r²SCAN+U gives NiZnMgF$_6$ (space group P$\bar{3}$1c, trigonal) (at T = 300 K) a median phonon mean free path for heat conduction of 36 nm, a thermal-conductivity-weighted median phonon group velocity of 3.1 km/s and a median heat-carrier lifetime of 9.1 ps.